First-principles data

crystal, symmetry, system, theory, remark, result
baddeleyite-type hafnium oxide, -, "Hf-site Al paired with a Cu interstitial defect, defect charge +1, electron spin 1/2, point symmetry ~C1", HSE06 hybrid DFT, -, net spin on all the Al atoms 0.00 electrons; net spin on all the Cu atoms 0.67 electrons; net spin on all the Hf atoms -0.01 electrons; net spin on all the O atoms 0.34 electrons
IrAl, "Pm-3m, cubic", "vacancy-mediated Y diffusion, on the Al sublattice, in a pair with one Al vacancy", optB86b-vdW on r2SCAN geometries, not checked against measurements; activation energies built on it missed their lab check, migration barrier (in all three dimensions) 2.13 eV; top of the highest hop in which the guest moves (above the lowest guest-vacancy pair) 2.13 eV
α-cristobalite SiO2(101) slab bearing 4.9 single silanols (≡Si-OH) per square nanometer of surface, -, "band of the bend of OH bonded to Si (mixed with the Si-O stretch of OH bonded to Si; one mode per cell) at the reacting site before the step O-Hf(OMe)3* → O-HfH(OMe)2* + H2C=O (earlier: Hf(OMe)4 monomer binds at O-H and loses OMe as MeOH), computational cell 1.6 nm² in area", r2SCAN+rVV10, not checked against measurements, "infrared intensity (per cell, field normal to the surface) 51 km/mol"
amorphous InGaZnO_x (In/Ga/Zn molar ratio 10/1/1), -, "O atom (neighbours Ga at 1.84 Å (which has 4 O), Zn at 1.87 Å (4 O), In at 2.12 Å (5 O); 3.91 Å from the defect) at an O vacancy holding one H (charge -1; as H on metal; the missing O was bonded to 2 In and 1 Ga; nearest metals In at 1.6 Å, In at 2.1 Å, Ga at 2.4 Å, Zn at 3.6 Å and In at 3.9 Å)", HSE06 ΔSCF on r2SCAN geometries, "not checked against measurements; a learned potential made the glass; it may ionize in a larger cell; metals trap two of the electrons, and in HSE06 such forms are almost never as stable as charge +1; without the cell's charged background, about 0.2 eV higher per unit of positive charge", core-level O 1s binding-energy shift (relative to its element's mean in the defect-free film) 0.01 eV
Si4O5N2/Si(001), -, "Si atom (bonded to 1 N at 1.87 Å and 3 Si at 2.42 to 2.45 Å; bonded to the added N; 1.8 Å into the Si from the interface) at a Si dangling bond (backed by three Si, a centre of the Pb family) with N in place of the Si (charge 0; 0.8 Å into the Si from the interface) in a stack", r2SCAN ΔSCF on HSE06 geometries, atoms' shifts narrowly missed their lab check; one small model of the interface; the frozen core made Si's shifts 12% too large in test molecules, core-level Si 2p binding-energy shift (relative to the same atom without the defect) 1.08 eV
clean C54 TiSi2(001) surface, -, "Br atom (bonded to 2 Ti of the surface) of adsorbed atomic Br, 0.64 nm⁻² coverage", r2SCAN on r2SCAN+rVV10 geometries, "the thin slab distorts; the surface is metastable, as it has a lower form; includes a rearrangement of the slab; a bond of the surface opens", "Bader charge of Br (ground state) -0.65 e; Bader charge of Br (with the core hole, counting its charge) -0.05 e; adsorbate's gain of Bader electrons with the core hole (which overstates the charge transfer) 0.40"
HfZrO4, Cmmm, Re on Hf's site, HSE06 hybrid DFT, "spin-orbit coupling matters here, and is left out; less sure for a partly filled d or f shell; the host's gap may be too narrow", transition level above valence band (0/-1) 4.47 eV; transition level below conduction band (0/-1) 0.89 eV; transition level above valence band (-1/-2) 5.02 eV; transition level below conduction band (-1/-2) 0.34 eV
amorphous As2Se3, -, "reaction As-Se + H2 → As-H + H-Se of one molecule with one As-Se bond, at one 2.44 Å bond picked for a low transition state, with the attacked As bonded to 3 Se, and the leaving Se to 2 As at an angle of 84° to the bond, at the transition state", r2SCAN+rVV10, a learned potential made the glass; other bonds change too, imaginary wavenumber with the rest of the glass held still 120 cm-1; distance from the attacked As to the leaving Se 4.21 Å; distance from the attacked As to the molecule's attacking H 2.00 Å; distance from the molecule's attacking H to the transferred H 0.82 Å; distance from the leaving Se to the transferred H 2.05 Å
"Al(CH3)2Cl(ads) → Al(CH3)Cl(ads) + CH3(ads) on RuAl(100) (Al termination, Al precoverage 14.9 nm⁻²)", -, slab area 1.07 × 10⁻¹⁴ cm² per cell, harmonic transition-state theory on RPBE//rev-vdW-DF2, "the barrier may be too high, as the path starts above the reactants' lowest state; the layer is metastable; no saddle was found on the path; may be too fast, as any rise to the separated fragments isn't counted", log10 of the forward rate constant in s⁻¹ (200 °C) 8.4; log10 of the forward rate constant in s⁻¹ (300 °C) 9.3; log10 of the forward rate constant in s⁻¹ (400 °C) 9.9; log10 of the reaction probability per collision from the gas (300 °C) -3.6
Al(CH3CH(CH2)CH3)3 adsorbed on Al/Sc-terminated Al3Sc(111) precovered with 2.0 (MeCp) per nm², -, 2.03 nm² cell, RPBE//rev-vdW-DF2, the same calculation in rev-vdW-DF2 missed its lab check on clean surfaces; it binds differently on the clean surface, change in adsorption energy from the clean surface (positive if weaker) 1.27 eV
alpha-alumina, -, "Al-site Na, spin magnetic moments of 2 and 3 μB in charge states +2 and +1, respectively, metastable in charge state +1", HISS, the spin is unsure; a lower electronic state was found; such values missed their lab check, vertical emission energy if radiative (electron capture at charge +2) 2.99 eV; vertical photoionization energy (hole release from charge +2) 6.45 eV
"monoclinic ZrO2, space group P21/c, with Sc on 6.25% and W on 3.12% of cation sites", -, "σ = 0, single SQS configuration, Zr29Sc2WO64", r2SCAN+rVV10, -, effective coordination number of Sc 6.4; mean bond length of Sc 2.148 Å; effective coordination number of Zr 6.7; mean bond length of Zr 2.140 Å; effective coordination number of W 6.3; mean bond length of W 1.968 Å